First-principles data

compound  space group  case  functional  remark  electronic density of states near the Fermi level (within about 0.2 eV) [states/eV per atom]  degree of spin polarisation around E_F [%]  highest spin magnetic moment among all atomic sites [μ_B]
V2WMn2  R-3m  on the lattice of V2WMo2  PBEsol  doubtful  1.133  47.19  1.266